Calculated properties

| formula | symmetry | case | method | remark | result |
|---|---|---|---|---|---|
| amorphous In-Ga-Zn oxide (In:Ga:Zn = 10:1:1) | - | O atom (neighbours In at 2.11 Å (which has 5 O), In at 2.12 Å (6 O), In at 2.14 Å (6 O); 2.59 Å from the defect) at interstitial H (charge -1; as H on metal; nearest metals Zn at 1.8 Å, In at 2.0 Å, In at 2.1 Å, Zn at 3.2 Å and In at 3.3 Å) | HSE06 ΔSCF on r2SCAN geometries | not checked against measurements; a learned potential made the glass; usually not the lowest form at this charge; without the cell's charged background, about 0.2 eV higher per unit of positive charge | O 1s XPS binding energy shift vs. the mean over O atoms in the defect-free film -0.78 eV |
| free pair of neutral neon and tin atoms | - | lowest-energy electronic solution found, vs. two non-interacting atoms | scalar-relativistic LDA | not checked against measurements | interatomic potential at 1.1 Å 53.75 eV; interatomic potential at 1.2 Å 33.43 eV; interatomic potential at 1.3 Å 20.89 eV; interatomic potential at 1.4 Å 13.16 eV; interatomic potential at 1.5 Å 8.344 eV; interatomic potential at 1.6 Å 5.318 eV |
| the reaction Ir(cod)Cp(g) + 13 NH3(g) → Ir(s) + 13 HCN(g) + 43/2 H2(g) | - | cod: 1,5-cyclooctadiene | ωB97M-V with measured sublimation enthalpies | this method missed its lab check | reaction enthalpy at 298 K 23.49 eV |
| 5-fold site on the GaF3(01-12) surface | - | reaction Ga* + 3 F* + HCl(g) → Ga vacancy + GaF2Cl(g) + HF(g) at a top Ga atom (originally bonded to 5 F), surface area of 2.01 nm² per cell | HSE06-D3(BJ)//r2SCAN+rVV10 | r2SCAN+rVV10 missed its lab check on which materials etch | overall reaction energy, normalised to the number of atoms removed 3.76 eV |
| the gas-phase dissociative electron attachment e⁻ + Si(OH) → Si⁻ + OH | - | - | CCSD(T)//ωB97X-D3(BJ) | not checked against measurements | 0 K thermochemical threshold energy 3.62 eV |
| unsupported w-AlN(0001) film (P6_3mc, 10 cation layers) | - | 2×2 periodicity, ion pairs adsorbed at 3 per 33 Å², OH⁻ on the positive side and H⁺ on the negative side | r2SCAN+rVV10 | not checked against measurements; sensitive to the arrangement of H; the k-mesh can miss a band edge | IP of the P+ surface 5.37 eV; ionisation energy I of the surface with negative bound charge 2.63 eV; depth of the conduction band minimum below the vacuum level of the positive polar face 3.52 eV; E_vac − E_CBM at the negative polar face 0.78 eV; computed electronic band gap (counting any surface states) 1.85 eV |
| InGaZnO4 (amorphous, low density, 4.75 g/cm³) | - | In atom (bonded to 5 O; 2.96 Å from the defect) at interstitial H (charge +1; as a hydroxyl; nearest metals In at 2.6 Å, In at 2.6 Å, In at 3.0 Å, Ga at 3.0 Å and Zn at 3.3 Å) | r2SCAN meta-GGA | not checked against measurements; a learned potential made the glass; without the cell's charged background, about 0.2 eV higher per unit of positive charge; with the core hole its sign may differ | In 1s BE shift (initial state only) vs. mean In BE of the defect-free film 0.02 eV; initial-state In 1s core-level binding energy shift relative to the same atom in the defect-free structure 0.11 eV |
| bare W(110) | - | reaction Ta(NtBu)(NMe2)3 → C10H26N4Ta* + H* (by C-H scission; Ta(NtBu)(NMe2)3 = (tert-butylimido)tris(dimethylamido)tantalum) at a full inhibitor layer of butanethiol (bound by BuSH → C4H9* + S* + ½ H2; 2.7 per nm²), 1.48 nm² cell, gas at 10 Pa | transition-state theory on r2SCAN+rVV10 | not checked against measurements; assumes that the H is carried off; with estimated vibrations | lg(r_net / s⁻¹) per site, competing pathways excluded, T = 150 °C -10.2; lg(r_net / s⁻¹) per site, competing pathways excluded, T = 250 °C -9.6; lg(r_net / s⁻¹) per site, competing pathways excluded, T = 350 °C -9.1 |
| wurtzite GaN | P63mc | Fe on Ga's site next to a vacancy of N, charge +1, spin 5/2, about Cs symmetry, nucleus: Ga with 4 N at 1.94 to 1.95 Å, 3.19 Å from the atom with the most spin, mean of 2 alike | DD-PBE0 on HSE06 geometries | - | Voronoi atomic spin population ρ 0.013 electrons |
| gaseous WOF4(AsH3) | - | name: (arsine)tetrafluorooxotungsten | binary-encounter-Bethe (BEB) theory on Hartree-Fock orbitals with an ωB97M-V threshold | not checked against measurements; Hartree-Fock's electronic state may differ from DFT's | total electron impact ionisation cross-section at 100 eV 12.2 Å²; total electron impact ionisation cross-section at 200 eV 10.7 Å²; total electron impact ionisation cross-section at 500 eV 6.90 Å²; total electron impact ionisation cross-section at 1000 eV 4.35 Å² |
| polar orthorhombic (Pca21) ZrO2 with Sr on 3.12% of the cation sites and compensating vacancies on 1.56% of the O sites | - | (001) film at -1% biaxial strain, one quasi-random Zr31SrO63 cell, uniform polarization reversal with the polar and spacer layers swapping roles | DFT-LDA | the same calculation in r2SCAN+rVV10 missed its lab check; real films switch at far lower fields | forward-switching intrinsic E_c, from the steepest gradient of the energy–polarization path 8.1 MV/cm; backward intrinsic coercive field (maximum-slope estimate from the switching path) 6.4 MV/cm |
| *CH2CN → *CHCN + *H on NiSi2(111) (Si-terminated) | - | - | RPBE//rev-vdW-DF2 | not checked against measurements | energy change of the surface reaction, each species adsorbed on its own 0.39 eV |
| gaseous PdO | - | name: palladium monoxide | B2GP-PLYP-D3(BJ)//ωB97X-D3(BJ) | not checked against measurements | vertical ionization potential 9.06 eV; adiabatic ionization energy 9.00 eV |
| bilayer PtSe2 stacked AbC AcB with one layer rotated in plane by 180° | - | out-of-plane pressure of 2 GPa, stacking labeled bottom to top, anions in uppercase | optB86b-vdW | not checked against measurements | VBM relative to the vacuum level above -5.058 eV; CBM vs. vacuum (top surface) -4.659 eV |
| wurtzite-type AlN with indium substituted on 4.17% of the cation sites | - | fully relaxed, single Al46In2N48 SQS | r2SCAN+rVV10 | - | average Born effective charge of Al perpendicular to the c axis 2.54 e; mean c-axis Born effective charge of Al 2.69 e; average Born effective charge of In perpendicular to the c axis 2.60 e; mean c-axis Born effective charge of In 2.81 e; average Born effective charge of N perpendicular to the c axis -2.54 e; mean c-axis Born effective charge of N -2.69 e |
| amorphous Ga-Zn oxide (Ga:Zn = 2:1) | - | Ga atom (neighbours O at 1.84, 1.85, 1.89, 1.95 and 2.28 Å; nearest metal Ga at 2.90 Å; 2.37 Å from the defect) at interstitial H (charge +1; as a hydroxyl; nearest metals Ga at 2.4 Å, Zn at 2.5 Å, Zn at 2.5 Å, Ga at 2.7 Å and Ga at 2.8 Å) | LAK ΔSCF on r2SCAN geometries | not checked against measurements; a learned potential made the glass; without the cell's charged background, about 0.2 eV higher per unit of positive charge | Ga 2p XPS binding energy shift vs. the mean over Ga atoms in the defect-free film 0.72 eV |
| hydroxylated h-La2O3(0001) with 10.0 OH/nm² | - | reaction O-HfCl3* + H2O → O-HfCl2(OH)* + HCl (co-reactant's ligand exchange; following O-H* + HfCl4 → O-HfCl3* + HCl; the grafted Hf is bonded to one O and two OH of the surface), A = 1.20 nm² per surface cell | transition-state theory on r2SCAN+rVV10 | this method missed its lab check on barriers; a higher saddle may lie on the way; a lower path may exist; the barrier may be largely the molecule's release from another site | decadic logarithm of the rate per available site in 1/s, from the gas phase over the barrier, at 1 Torr and 200 °C -6.4; decadic logarithm of the rate per available site in 1/s, from the gas phase over the barrier, at 1 Torr and 300 °C -5.0; decadic logarithm of the rate per available site in 1/s, from the gas phase over the barrier, at 1 Torr and 400 °C -4.0; log10 k_ads→TS (k in s⁻¹) at 100 °C -9.7; log10 k_ads→TS (k in s⁻¹) at 200 °C -5.1; log10 k_ads→TS (k in s⁻¹) at 300 °C -2.1 |
| an O vacancy near the interface of amorphous Al2O3 on bixbyite In2O3(001) | - | 0.1 Å into the bixbyite In2O3 from interface 2, total charge 0, reaction: the O vacancy + H2 → 2 H on its cations | r2SCAN+rVV10 | one path at one site in one model; may include a change elsewhere in the stack; more than one step, with one saddle converged; not checked against measurements | energy at the top of the minimum-energy path relative to the unreacted neutral site and isolated H2 1.71 eV |
| removal of one hydrogen atom from an isolated TiH3 molecule to leave TiH2 | - | - | CCSD(T)//ωB97X-D3(BJ) | not checked against measurements | bond cleavage energy at 0 K 2.65 eV |
| a-Al2O3/a-InGaZnO4 stack | - | O atom (bonded to 2 Ga at 1.92 to 1.93 Å and 2 Zn at 1.97 to 2.01 Å; 3.5 Å into the amorphous InGaZnO4 from the interface) in a stack | HSE06 hybrid DFT | one small model of the interface | q_IAO(O) in the ground state -1.00 e |
| ClF3 on hydroxylated monoclinic HfO2(-111) with 2.3 terminal and 2.3 bridging OH per nm² | - | molecular adsorption, coverage 0.76 nm⁻² | ωB97M-V//r2SCAN+rVV10 | not checked against measurements; partly dissociated, with a bond stretched by over 18%; at best metastable, as a reacted form is lower in r2SCAN+rVV10 | binding energy to the surface (negative if bound) -1.64 eV |
| atomic Mo adsorbate on the Mo5Si3(110) surface with Si termination | - | - | RPBE//rev-vdW-DF2 | the same calculation in rev-vdW-DF2 missed its lab check | ΔE_f (reference: Mo(s)) 1.41 eV |
| SiO2 on the polar faces of 4H-SiC | - | C atom (bonded to 1 H at 1.08 Å and 3 Si at 1.86 to 1.88 Å; bonded to the added H; 3.9 Å into the 4H-SiC from the interface at the Si face (0001) of 4H-SiC) (the lower in binding energy of 2 such) at a Si vacancy with added 4 H (charge 0; 3.2 Å into the 4H-SiC from the interface at the Si face (0001) of 4H-SiC) in a stack | PBEsol ΔSCF on HSE06 geometries | atoms' shifts narrowly missed their lab check; one small model of the interface | ΔBE(C 1s) vs. the interior average of defect-free 4H-SiC 0.02 eV; initial-state contribution to the C 1s core-level shift relative to the mean line position inside defect-free 4H-SiC -0.25 eV; final-state contribution to the C 1s core-level shift relative to the mean line inside defect-free 4H-SiC 0.27 eV |
| Si2Cl6* on Si-terminated NbSi2(10-12) precovered by CH3O* at 3.9 nm⁻² | - | in-plane cell area 1.53 nm² | rev-vdW-DF2 | the surface itself rearranges; the layer rearranges into a higher form than its reference, and a lower one may exist; an adsorbed state may be short-lived | shortest bond from adsorbate Si to surface Si 2.34 Å; shortest Cl–Nb bond length between adsorbate and surface 2.64 Å; longest chlorine-silicon bond length in the adsorbate 2.46 Å; Si–Si bond distance in the adsorbate 2.37 Å |
| amorphous SiO2 with 4.1 F per nm² | - | surface F atom (bonded to Si, and to Hf of the adsorbate; 0.5 Å below the adsorbate-free surface's top heavy atom) beside intact adsorbed HfCl4, coverage 0.69 per nm² | r2SCAN on r2SCAN+rVV10 geometries | one small patch, and a learned potential made the glass; the surface is metastable, as it has a lower form | atoms-in-molecules (AIM) charge on F in the ground state -0.85 e; final-state Bader charge of F, including the core-hole charge -0.03 e |
| clean TiN(100) surface | - | reaction MoCl5 → MoCl4* + Cl* at a full inhibitor layer of butylphosphonic acid (bound by BuPO3H2 → PC4H10O3* + ½ H2; 5.6 per nm²), A = 1.78 nm² per cell | rev-vdW-DF2//r2SCAN+rVV10 | not checked against measurements; a surface atom is drawn up, over an unknown barrier; from a constrained structure, not a true saddle | transition-state energy relative to the separated reactants 5.32 eV; ΔE_TS, inhibited minus uninhibited surface, each at its best site 10.15 eV |
| gas-phase HCl activation by RhCl(PF3)2 through oxidative addition to yield RhHCl2(PF3)2 | - | - | ωB97X-D3(BJ) | - | entropy of activation at 298 K and 1 bar (singlet pathway, from separated reactants) -143.9 J/(mol K); vibrational zero-point component of Δ‡H on the singlet PES referenced to the separated reactants 1.1 kJ mol⁻¹ |
| diamond (carbon) | - | pair made of silicon at a substitutional site and a vacancy (Si(C)–V(C)), most favourable atomic arrangement for each defect charge | DD-r2SCAN | - | lowest principal value of the force dipole tensor at defect charge q = -1, Fermi level at the top of the valence band (positive when it dilates the crystal) -22.3 eV; intermediate principal value of the elastic dipole tensor (positive = expansive) for charge state -1, Fermi level at the VBM 21.6 eV; largest eigenvalue of the defect force-dipole tensor at charge -1, with the Fermi level at the valence band edge (positive when the defect expands the lattice) 27.5 eV |
| carbon atom in an interstitial hole at the Σ5 (310)[001] symmetric tilt coincidence-site-lattice boundary in CsCl-structure NiAl | - | solute coverage of one atom per 0.78 nm² | RPBE | not checked against measurements | change in Griffith work of interfacial separation per solute atom (Rice-Wang, negative if embrittling), solute kept at the site where cleavage finds it -0.25 eV |
| cleavage of the Si–Si bond in the Si cluster model Si(SiH3)F2-SiH3 by aqueous F⁻ | - | 3 additional explicit water molecules, 1 M etchant, associative mechanism | DLPNO-CCSD(T)/CBS//B3LYP-D4 plus ωB97M-V/SMD solvation | this method missed its lab check; no saddle was found, so a constrained structure stands in for it | Gibbs free energy ΔG at 25 °C of the second transition state, in which the Si–Si bond breaks, referenced to infinitely separated reactants 52.8 kJ mol⁻¹ |
| IrAl | Pm-3m | free-standing 3.03 nm thick (111) film, 35 atomic layers, both faces Al-terminated | RPBE on rescaled r2SCAN geometries | not checked against measurements | energy ΔE above the bulk crystal at T = 0 K with Al metal as the reservoir for atoms in excess of stoichiometry 0.063 eV/atom; surface energy per nominal area at 0 K (excess atoms referenced to Al metal) 1.11 J m-2 |
| ScNiB4 | Pbam | r2SCAN-optimized geometry with lattice parameters c < a < b | LAK | - | a-axis ρ₀λ figure of merit in the constant-mean-free-path approximation 18.3 ×10⁻¹⁶ Ω m²; ρ₀λ product along b (constant mean free path approximation) 30.2 ×10⁻¹⁶ Ω m²; ρ₀λ product along c (constant mean free path approximation) 11.1 ×10⁻¹⁶ Ω m²; ρλ (constant λ, from direction-averaged σ) 16.8 ×10⁻¹⁶ Ω m² |